Ge2ScSbSe5 [#160]
functional: r2SCAN+rVV10
minimum optical phonon frequency ω_min at the Γ point (imaginary modes negative): 26.70 cm-1

Ni2CuAl intermetallic [#123]
functional: SOGGA11
minimum optical phonon frequency ω_min at the Γ point (imaginary modes negative): 158.4 cm-1

ScIrGa2 intermetallic [#63], -1.5% [010] uniaxial strain
functional: PET-OMat-S (machine-learned potential)
minimum optical phonon frequency ω_min at the Γ point (imaginary modes negative): 77.11 cm-1

ordered CdS0.4Se0.6 [#160], +0.5% biaxial strain parallel to (0001)
functional: PET-OMat-S (machine-learned potential)
minimum optical phonon frequency ω_min at the Γ point (imaginary modes negative): 25.65 cm-1